Formula & Symmetry & Case & Method & Result \\
\hline
CuSc3O & Cmcm, orthorhombic & P = 3 GPa & GGA-PBEsol & volume 15 Å³/atom \\
Ta3C & Cmcm, orthorhombic & same cell size and shape as V3C & r²SCAN & D(E) averaged from about 0.2 eV below to about 0.2 eV above EF 0.369 states/eV per atom \\
AlYIn & P-62m, hexagonal & same cell size and shape as InYZn & GGA-PBEsol & theoretical electronic band gap 0.0 eV \\
AlOsRuZr & F-43m, cubic & - & GGA-PBEsol & E_form -0.5 eV atom⁻¹ \\